Simulation summary

Calculations on a neutral O interstitial in BaPd2P [I41/amd] (32-atom cell, from the pure elements) with PBEsol yield a defect formation enthalpy ΔH<sub>f</sub> of -2.39 eV. With r2SCAN, we obtain for the neutral Si vacancy (V<sub>Si</sub>) (site 3 of 4) in Pd<sub>3</sub>NiSi<sub>4</sub> [Pm] (32-atom supercell, elemental reference states) a defect formation enthalpy ΔH<sub>f</sub> of 0.71 eV. With r2SCAN, we obtain for the neutral Se vacancy (V<sub>Se</sub>) (site 1 of 2) in Sn<sub>5</sub>HgSe<sub>6</sub> [C2/m] (36-atom supercell, elemental reference states) a defect formation enthalpy ΔH<sub>f</sub> of 0.30 eV. With AM05, we obtain for the neutral Ga vacancy (V<sub>Ga</sub>) in Ti<sub>5</sub>InGa<sub>2</sub> [I4/mcm] (32-atom supercell, elemental reference states) (remark: doubtful: it includes the strain energy of another functional's geometry) a defect formation enthalpy ΔH<sub>f</sub> of 2.66 eV. With LDA, we obtain for a neutral Bi self-interstitial (Bi<sub>i</sub>) in ScZrBi [I4/mmm] (30-atom supercell, elemental reference states) (remark: doubtful: it includes the strain energy of another functional's geometry) a defect formation enthalpy ΔH<sub>f</sub> of 1.47 eV. Calculations on a neutral Zr-on-Mg antisite in Mg2Zr3Pd3 [P63/mcm] (32-atom cell, from the pure elements) with r2SCAN yield a defect formation enthalpy ΔH<sub>f</sub> of 0.81 eV. With HSE06, we obtain for a neutral Al-on-Ru antisite (next to 8 Al) in TiRu3Al2 [P4/mmm] (24-atom cell, from the pure elements) (remark: doubtful: it includes the strain energy of another functional's geometry) a defect formation enthalpy ΔH<sub>f</sub> of -0.04 eV. Calculations on the neutral Zn vacancy (V<sub>Zn</sub>) (site 2 of 2) in TiRh<sub>4</sub>Zn<sub>2</sub>Ga [P4/mmm] (32-atom supercell, elemental reference states) with r2SCAN+SOC yield a defect formation enthalpy ΔH<sub>f</sub> of 2.70 eV. With r2SCAN, we obtain for a neutral Se-on-Sn antisite in a sheet of PdSnSe4 (36-atom cell, from the pure elements) a defect formation enthalpy ΔH<sub>f</sub> of 2.00 eV. With PBEsol, we obtain for a neutral In interstitial in IrIn2 [Fm-3m] (24-atom cell, Ir-rich) a defect formation enthalpy ΔH<sub>f</sub> of 0.95 eV. Calculations on the neutral Na vacancy (V<sub>Na</sub>) (site 2 of 2) in Na<sub>2</sub>LaYSe<sub>4</sub> [P2/m] (32-atom supercell, elemental reference states) with HSE06 (remark: doubtful: it includes the strain energy of another functional's geometry) yield a defect formation enthalpy ΔH<sub>f</sub> of 3.87 eV. Calculations on the neutral Ti vacancy (V<sub>Ti</sub>) in NaTi<sub>2</sub>Cl<sub>6</sub> [P-31m] (27-atom supercell, elemental reference states) with r2SCAN (remark: doubtful) yield a defect formation enthalpy ΔH<sub>f</sub> of 2.77 eV.